Simulation summary

Ca₃Ag₂(100) slab in P4/mbm, tetragonal, 4.0-Å-thick slab / vdW-DF-cx / theoretical E_gap: 0.00 eV
YHI2 in R3m / HISS+SOC / theoretical E_gap: 3.85 eV
BaPdZnAl(11-20) slab in R3m, rhombohedral, 8.7-Å-thick slab / HSE / theoretical E_gap: 0.00 eV
Ba₂NbSnO₆ in Fm-3m, cubic / HSE / theoretical E_gap: 0.00 eV
GeSiS₃ in P2₁/c, monoclinic, 2D form, number of layers: 1 / DFT-LDA / theoretical E_gap: 2.37 eV
D1a WNi₄(101) slab, 9.0-Å-thick slab / HSE / theoretical E_gap: 0.00 eV
AgHgSI in P2₁2₁2₁, orthorhombic / DFT-LDA / theoretical E_gap: 1.29 eV
BaAg₂BiAs(100) slab in P4/nmm, tetragonal, 9.4-Å-thick slab / HSE / theoretical E_gap: 0.00 eV
ordered GaP₀.₅Sb₀.₅(11-20) slab in P3m1, trigonal, 6.1-Å-thick slab / HSE / theoretical E_gap: 1.16 eV
Y₂Ge₃N₄O₃(100) slab in P-42₁m, tetragonal, 3.9-Å-thick slab / HSE / theoretical E_gap: 2.92 eV
ordered Cd₀.₅Zn₀.₅S₀.₇₅Te₀.₂₅ in R3m, rhombohedral / WC / theoretical E_gap: 0.00 eV
LaRhSb₂(100) slab in P4/nmm, tetragonal, 13.1-Å-thick slab / r²SCAN / theoretical E_gap: 0.00 eV
LaRh₂Zn₅(010) slab in Immm, orthorhombic, 3.7-Å-thick slab / r²SCAN / theoretical E_gap: 0.00 eV
Zr₂TiN₂(010) slab in C2/m, monoclinic, 6.9-Å-thick slab / HSE / theoretical E_gap: 0.00 eV
Hf₂ZrSSe₅ in Cm, monoclinic / HSE06+D3 / theoretical E_gap: 1.15 eV
HfNi₆Ge₆(10-11) slab in P6/mmm, hexagonal, 7.6-Å-thick slab / r²SCAN / theoretical E_gap: 0.00 eV
TiTaNi₂Si₂(010) slab in Amm2, orthorhombic, 3.9-Å-thick slab / HSE / theoretical E_gap: 0.00 eV
GdVO₃(100) slab in Pnma, orthorhombic, 11.2-Å-thick slab / HSE (remark: not the ground state; doubtful) / theoretical E_gap: 2.08 eV
Mn4RhCo3 in I4/mmm, (100) surface, 6.1 Å film / GGA-PBEsol / theoretical E_gap: 0.00 eV
ordered HfS₁.₅Te₀.₅ in C2/m, monoclinic, 2D form, number of layers: 1 / HSE06+D3 / theoretical E_gap: 0.58 eV
ZrV4IrGa2 in I4/mmm / PBEsol+DMFT / theoretical E_gap: 0.00 eV
BaLa₃Te₄ in Cmmm, orthorhombic / GGA-PBEsol / theoretical E_gap: 0.00 eV
ordered Cd₀.₄Hg₀.₂Zn₀.₄Se(11-20) slab in R3m, rhombohedral, 6.3-Å-thick slab / GGA-PBEsol / theoretical E_gap: 1.39 eV
BPSe₄ in I-4, tetragonal / TM / theoretical E_gap: 1.14 eV